Calculated properties

DFT-r2SCAN predicts that Sb3SiSe6 (space group R3) has a volumetric mass density of 4.42 g/cm3, an E_compound − E_competing phases of 163 meV atom⁻¹ and a cohesive energy of the solid of 2.93 eV/atom.